Calculations on the aqueous oxidation of the Ga-Sb bond of Ga(OH)2(H2O)-SbH2 (a cluster model of GaSb) by H2O2 (3 further explicit waters, etchant at 1 mol/L, multistep oxidation) with LC-ωPBE-D3(BJ)/SMD//B3LYP-D4 (remark: this method missed its lab check; includes the metal's uptake of water; the metal may hold too few waters) yield a ΔG(separated reactants → reactant complex) at 25 °C of 0.0 kJ/mol, a first transition-state free energy with respect to infinitely separated reactants (gallium–oxygen bond formation and hydrogen transfer, 25 °C) of 68.1 kJ/mol, a G(intermediate) − G(separated reactants) at 25 °C (bond intact, new non-aqua ligand on the metal) of 3.5 kJ/mol, a Gibbs energy of the second transition state relative to the separated reactants (Ga-O forms, Sb-O forms, Ga-Sb breaks and O-O breaks, 25 °C) of 131.2 kJ/mol and a G(product complex) − G(separated reactants) at 25 °C of -347.9 kJ/mol.